DFT results

MgMo2Si2 in P4/mbm, No. 127 by rev-vdW-DF2 -> computed band gap 0.00 eV
AuSiAs in P1, No. 1, neutral V_As defect, 36 atoms/cell by r²SCAN (remark: doubtful: the result may have an error that comes from the set-up or the analysis) -> average outward breathing displacement of the defect's nearest neighbours -0.526 Å, largest atomic shift in the host crystal 1.767 Å
WSSe in Pnma, No. 62, nanosheet, 1 layer thick by SevenNet-0 (machine-learned potential) (remark: doubtful: it includes the strain energy of another functional's geometry) -> E_form -0.76 eV per atom
Li5PS in P4/mmm, No. 123, C_P defect, substituted fraction x = 1/8 by HSE06 -> computed width of the largest electronic gap close to E_F 1.310 eV, computed energy separation between the highest filled and lowest empty states 0.000 eV, net spin magnetisation per cell 1 Bohr magnetons, maximum site-projected spin moment 0.309 Bohr magnetons
LaAgMo2O8 in I-4, Zn substituting for Ag, 1 in 4 by PBEsol (remark: doubtful) -> net spin magnetisation per cell 0.333 Bohr magnetons, maximum site-projected spin moment 0.047 Bohr magnetons
MgInAlO4 in Cm, No. 8 by r²SCAN -> computed width of the largest electronic gap close to E_F 3.132 eV, computed energy separation between the highest filled and lowest empty states 3.132 eV
Ba3SeTe2 in P-3m1, No. 164 by r²SCAN -> hole effective mass (harmonic mean over directions) 0.492 m₀
Ca2PdH4 in I4/mmm, No. 139 by SCAN (remark: doubtful: it includes the strain energy of another functional's geometry) -> E_form -0.65 eV per atom
LiRuBi2O6 in R3 by r²SCAN (remark: not the ground state) -> a 5.601 Å, lattice parameter c 13.86 Å
Mg6SSe5 in C2/m, No. 12 by r²SCAN -> hole effective mass (harmonic mean over directions) 0.425 m₀
InGaWO6 in P-421m, No. 113, neutral V_O defect (next to 2 In and 1 W), 36-site supercell, all Δμ = 0 relative to the elemental phases by r²SCAN -> formation energy E_f 4.03 eV
U3ReO12 in Im-3m by PBEsol -> mean atomic volume 16.6 Å³/atom